Relaxed structures from a DFT study of one impact of a neutral 25 eV Ar atom on α-cristobalite SiO2(101) with 4.9 single silanols per nm², after adding 2.5 HCl per nm²; incident along the normal, aimed at a point 0.1 Å from the highest Si atom, on a line that passes 1.16 Å from H 0.5 Å above the top and 0.81 Å from O 0.1 Å below the top

They can include metastable forms, forms that only their symmetry keeps from distorting, and reference structures, such as a clean host or a free molecule. Many lattices were held, and may come from another functional. Learned potentials proposed many of the starting structures, and made any amorphous part.

A slab after an impact (4 Cl, 20 H, 64 O and 32 Si atoms), relaxed in r2SCAN with the first 40 atoms held:
120
Lattice="-2.0524 12.6918 0 -12.8567 0 0 0 0 25.4" pbc="T T F"
H -5.777 2.814 2
H -9.504 5.987 2
H -13.231 9.16 2
H -4.102 12.333 2
H -11.127 0.184 2.474
H -1.997 3.357 2.474
H -5.725 6.53 2.474
H -9.452 9.703 2.474
O -6.996 1.102 3.332
O -10.724 4.275 3.332
O -1.594 7.448 3.332
O -5.321 10.621 3.332
Si -6.268 2.542 3.355
Si -9.995 5.715 3.355
Si -13.722 8.888 3.355
Si -4.593 12.061 3.355
Si -10.603 0.295 3.843
O -3.59 0.518 3.773
Si -1.473 3.467 3.843
O -7.317 3.691 3.773
Si -5.201 6.64 3.843
O -11.045 6.864 3.773
Si -8.928 9.813 3.843
O -1.915 10.037 3.773
O -12.857 2.816 3.898
O -3.727 5.989 3.898
O -7.455 9.162 3.898
O -11.182 12.335 3.898
Si -7.625 0.017 4.345
O -10.474 1.84 4.29
Si -11.352 3.19 4.345
O -1.344 5.013 4.29
Si -2.223 6.363 4.345
O -5.071 8.186 4.29
Si -5.95 9.536 4.345
O -8.799 11.358 4.29
O -5.051 2.577 4.414
O -8.778 5.75 4.414
O -12.506 8.923 4.414
O -3.376 12.096 4.414
Si -3.754 1.72 4.849
O -2.441 2.661 4.866
Si -7.473 4.895 4.852
O -6.178 5.859 4.863
Si -11.212 8.061 4.854
O -9.901 9.012 4.866
Si -2.081 11.235 4.853
O -13.625 12.181 4.867
O -11.304 3.785 5.846
O -2.148 6.992 5.833
O -7.584 0.609 5.857
O -5.954 10.145 5.858
O -11.439 7.481 6.347
O -2.314 10.664 6.349
O -3.983 1.169 6.354
O -7.599 4.325 6.361
Si -11.876 3.568 7.339
O -3.479 5.273 7.272
Si -2.74 6.715 7.309
Si -8.138 0.399 7.36
O -12.608 2.127 7.443
O -7.252 8.516 7.433
Si -6.45 9.921 7.382
O -10.937 11.657 7.451
O -9.155 1.601 7.725
O -12.928 4.742 7.671
O -3.802 7.882 7.669
Si -3.326 1.327 7.827
Si -10.837 7.599 7.847
Si -14.552 10.775 7.842
O -1.876 0.616 7.862
Si -7.022 4.498 7.868
O -9.346 6.953 7.879
O -13.065 10.132 7.858
O -7.452 11.104 7.857
O -5.561 3.831 8.047
O -3.122 2.872 8.262
O -6.9 6.066 8.268
O -10.687 9.157 8.274
O -14.416 12.324 8.298
O -6.928 0.472 8.438
Si -0.387 0.976 8.382
O -10.656 3.66 8.399
Si -4.025 4.22 8.382
O -1.565 6.746 8.422
Si -7.861 7.358 8.367
O -5.224 9.925 8.433
Si -11.581 10.496 8.374
Si -9.35 2.799 8.805
Si -13.123 5.867 8.837
Si -3.939 9.011 8.831
O -4.306 0.597 8.886
O -8.05 3.754 8.862
O -11.796 6.805 8.876
O -2.632 9.965 8.874
Si -7.662 12.34 8.879
O -3.956 4.843 9.878
O -0.395 1.435 9.961
H -0.687 2.348 10.133
O -9.571 2.161 10.29
H -3.076 5.015 10.26
O -13.474 5.177 10.257
Cl -7.887 7.991 10.303
O -4.094 8.37 10.304
Cl -11.643 11.109 10.306
H -4.702 7.625 10.428
O -8.008 11.908 10.423
H -10.068 2.793 10.914
H -12.733 4.877 10.852
H -7.363 11.388 10.925
H -8.402 1.425 11.055
H -7.245 0.252 11.27
H -12.363 1.072 11.596
O -7.777 0.959 11.723
Cl -11.197 4.007 11.97
H -8.488 0.523 12.444
H -11.79 2.363 12.399
O -12.082 1.35 12.505
H -11.216 0.807 12.82
Cl -11.809 12.689 13.475

A slab after an impact (4 Cl, 20 H, 64 O and 32 Si atoms), relaxed in r2SCAN with the first 40 atoms held:
120
Lattice="-2.0524 12.6918 0 -12.8567 0 0 0 0 25.4" pbc="T T F"
H -5.777 2.814 2
H -9.504 5.987 2
H -13.231 9.16 2
H -4.102 12.333 2
H -11.127 0.184 2.474
H -1.997 3.357 2.474
H -5.725 6.53 2.474
H -9.452 9.703 2.474
O -6.996 1.102 3.332
O -10.724 4.275 3.332
O -1.594 7.448 3.332
O -5.321 10.621 3.332
Si -6.268 2.542 3.355
Si -9.995 5.715 3.355
Si -13.722 8.888 3.355
Si -4.593 12.061 3.355
Si -10.603 0.295 3.843
O -3.59 0.518 3.773
Si -1.473 3.467 3.843
O -7.317 3.691 3.773
Si -5.201 6.64 3.843
O -11.045 6.864 3.773
Si -8.928 9.813 3.843
O -1.915 10.037 3.773
O -12.857 2.816 3.898
O -3.727 5.989 3.898
O -7.455 9.162 3.898
O -11.182 12.335 3.898
Si -7.625 0.017 4.345
O -10.474 1.84 4.29
Si -11.352 3.19 4.345
O -1.344 5.013 4.29
Si -2.223 6.363 4.345
O -5.071 8.186 4.29
Si -5.95 9.536 4.345
O -8.799 11.358 4.29
O -5.051 2.577 4.414
O -8.778 5.75 4.414
O -12.506 8.923 4.414
O -3.376 12.096 4.414
Si -7.481 4.894 4.848
Si -3.753 1.72 4.853
O -2.442 2.664 4.866
O -6.175 5.847 4.865
Si -11.212 8.06 4.855
O -9.902 9.012 4.866
Si -2.08 11.236 4.853
O -13.624 12.179 4.864
O -11.266 3.807 5.838
O -2.133 6.995 5.83
O -7.557 0.601 5.858
O -5.941 10.141 5.862
O -7.686 4.337 6.35
O -11.437 7.479 6.348
O -3.974 1.167 6.358
O -2.308 10.676 6.353
O -12.598 2.117 7.313
Si -11.854 3.552 7.321
O -3.499 5.321 7.279
Si -2.706 6.731 7.312
Si -8.125 0.383 7.355
O -7.232 8.502 7.439
Si -6.444 9.911 7.383
O -10.928 11.644 7.445
O -9.134 1.591 7.705
O -12.895 4.732 7.672
O -3.732 7.926 7.685
Si -3.316 1.341 7.833
Si -7.051 4.49 7.831
Si -10.822 7.593 7.845
Si -14.535 10.84 7.838
O -1.864 0.637 7.872
O -5.58 3.821 7.886
O -9.331 6.951 7.872
O -13.066 10.152 7.868
O -7.447 11.094 7.852
O -3.165 2.893 8.259
Si -4.071 4.229 8.335
O -6.893 6.047 8.268
O -10.687 9.151 8.273
O -14.381 12.386 8.267
O -6.924 0.444 8.447
Si -0.368 1.043 8.356
O -10.67 3.579 8.434
O -1.528 6.745 8.419
Si -7.848 7.345 8.377
O -5.221 9.932 8.442
Si -11.573 10.493 8.379
Si -9.327 2.758 8.817
Si -13.087 5.856 8.835
Si -3.905 9.063 8.819
O -4.296 0.591 8.884
O -8.047 3.748 8.857
O -11.768 6.795 8.878
O -2.643 10.071 8.886
Si -7.646 12.33 8.872
O -0.466 1.61 9.867
O -3.956 4.784 9.863
H -4.264 5.685 10.062
O -4.1 8.282 10.234
O -9.477 2.08 10.289
H -12.624 2.163 10.252
O -13.295 5.189 10.292
Cl -7.897 7.973 10.307
Cl -11.605 11.105 10.311
O -7.967 11.885 10.421
H -1.345 4.935 10.529
H -9.796 2.736 11.02
H -7.242 11.542 10.964
H -8.3 1.374 11.058
H -3.995 8.771 11.062
H -7.075 0.26 11.223
O -7.595 0.972 11.693
Cl -10.373 3.886 12.383
H -8.134 0.526 12.526
H -10.939 2.526 13.117
O -11.315 1.554 13.561
H -10.476 0.902 13.664
Cl -11.096 12.53 13.834
H -11.629 1.744 14.465
